Simulation summary

Task: estimate the GGA-PBEsol result for B19 WIr [Pmma] (wavelength: 555, thickness: 200).
Answer: minimum plasma frequency over polarization directions 6.24 eV, intermediate-to-maximum principal plasma frequency ratio 0.97, 555 nm reflectivity 53 %, Q_LSP (−ε′/ε″) at 555 nm 0.00, CIELAB lightness 77.7 and redness (a*) -1

Q: What does r2SCAN meta-GGA give for ThHfN2 [R-3m, #166]?
A: The mass per unit volume is 12.95 g cm⁻³, the E_hull (compound itself excluded from the hull) is 22 meV per atom, the cohesive energy per atom is 7.27 eV atom⁻¹ and the DOS at the Fermi level is 0.26 per eV per atom.

Task: estimate the r2SCAN meta-GGA result for copper vanadium selenide (Cu3VSe4) [P-43m, #215].
Answer: theoretical Eg (direct) 1.34 eV

Task: estimate the HSE06 hybrid DFT result for K2Ca2Si2O7 [P-31m].
Answer: largest principal value of the lattice thermal conductivity tensor at room temperature (HSE06, phonon BTE) 3.48 W m-1 K-1

Q: What does r²SCANh give for chalcopyrite CuBSe2?
A: The E_f is -0.2 eV atom⁻¹.

Task: estimate the r²SCAN+rVV10 result for GdSbTe3 [R3m, #160].
Answer: mass per unit volume 6.52 g cm⁻³, E_hull (compound itself excluded from the hull) 36 meV per atom and cohesive energy per atom 3.77 eV atom⁻¹

Q: What does Boltzmann equation in r²SCAN give for pyrochlore Y2Ge2O7 [Fd-3m]?
A: The relative coherence contribution to the lattice thermal conductivity at room temperature (BTE, r2SCAN) is 7.67 %, the lattice thermal conductivity anisotropy ratio κ_max/κ_min at room temperature (BTE, r2SCAN) is 1.00, the lattice thermal conductivity along the least conductive direction at room temperature (BTE, r2SCAN) is 7.61 W m-1 K-1, the mean fractional phonon linewidth at room temperature from r²SCAN Boltzmann transport calculations is 2.30 % and the κl,avg at room temperature (r²SCAN) is 7.6 W m-1 K-1.

Q: What does HSE06 hybrid DFT give for In3O4 [Fd-3m, #227]?
A: The theoretical E_gap is 0.0 eV.

Q: What does DFT-LDA give for pyrochlore La2Hf2O7 [Fd-3m]?
A: The optical permittivity ε_opt is 4.72, the wavenumber of the lowest optical phonon at the Γ point is 61 1/cm and the highest Γ-point phonon frequency including LO–TO splitting is 764 1/cm.

Q: What does HSE06 hybrid DFT give for ZrSnO4 [Cmmm, #65]?
A: The optical permittivity ε_opt is 4.07, the wavenumber of the lowest optical phonon at the Γ point is 134 1/cm and the highest Γ-point phonon frequency including LO–TO splitting is 775 1/cm.

Task: estimate the r2SCAN meta-GGA result for dinickel orthosilicate spinel.
Answer: energy of the first peak relative to the first inflection point 0.4 eV

Task: estimate the r²SCAN's bands fitted to HSE06's (with spin-orbit coupling) result for BiSb3Te6 [R3m].
Answer: energy gap Eg of the band structure used, at the HSE06+SOC level 0.07 eV

Q: What does r2SCAN meta-GGA give for Pd2AsTe [P2_1/c, #14]?
A: The E_f is -0.3 eV atom⁻¹.

Task: estimate the r2SCAN meta-GGA result for Ti5GeSi2(001) surface [I4/mcm, #140].
Answer: electron work function 4.4 eV

Task: estimate the r²SCAN+rVV10 result for ZrCoP(112) surface [Pnma, #62] (no spin).
Answer: surface energy γ 2.4 J/m2

Task: estimate the phonons at Γ and the response to a field (r²SCAN) result for Mg2SnGeN4 [Pc, #7] (temperature: 300, bands: hse06, carriers: electrons, doping: 19).
Answer: static dielectric constant used in AMSET 9.2 and effective polar phonon frequency in energy units 84 meV

Task: estimate the r2SCAN meta-GGA result for the (01-15) surface of MgTi3Co4 [R-3m].
Answer: electron work function 3.8 eV

Task: estimate the GGA-PBEsol result for Ni5Rh4 [I4/mmm].
Answer: shear modulus G 117 GPa and Young's modulus of elasticity 303 GPa

Task: estimate the r²SCAN+rVV10 result for ordered AlSe0.75S0.25 [P6_3mc, #186].
Answer: mass per unit volume 3.23 g cm⁻³, E_hull (compound itself excluded from the hull) 27 meV per atom and cohesive energy per atom 4.13 eV atom⁻¹

Task: estimate the DFT-LDA result for tantalum(IV) telluride (TaTe2) [P6_3/mmc, #194].
Answer: bulk modulus B0 44 GPa

Task: estimate the r²SCAN+U result for MgRh2Ge2O8 [Imm2, #44].
Answer: r2SCAN+U BTE 4ph share of heat-carrying phonon scattering at room temperature 2.2 %

Q: What does HSE06 hybrid DFT give for Zn3Al2O6 [R3m, #160]?
A: The theoretical E_gap is 3.5 eV.

Q: What does HSE06 hybrid DFT give for wolframite nickel tungsten oxide?
A: The phonon mean free path at which the normalized cumulative κL reaches 0.5 (BTE with HSE06, T = 300 K) is 30.4 nm, the fractional four-phonon scattering rate Γ4/Γ_tot of heat-carrying phonons at room temperature from the HSE06 Boltzmann transport equation (BTE) is 3.8 % and the relative increase in HSE06 κph at room temperature with all elements monoisotopic is 0.8 %.

Q: What does DD-RSH-CAM with spin-orbit coupling give for AgGaTeSe [I212121]?
A: The theoretical E_gap is 1.5 eV.